Computed values

Compound & Symmetry & Method & Result \\
\hline
Nb8Pd & I4/mmm & r2SCAN+SOC & volume 18 Å³ per atom \\
W$_{3}$NbTi$_{2}$N$_{6}$ & R3 & r²SCAN & formation energy -0.9 eV per atom \\